| compound | space group | case | theory | first inflection point of the B K-edge with a full core hole [eV] | B K-edge first-peak energy with a full core hole [eV] | absorption cross-section at the first B K-edge peak with a full core hole [Mb] | B K-edge XANES main peak position with a full core hole [eV] |
|---|---|---|---|---|---|---|---|
| CoB | Pnma | element: B, hole: whole | r2SCAN, with a whole hole | 189.0 | 189.6 | 2.445 | 195.8 |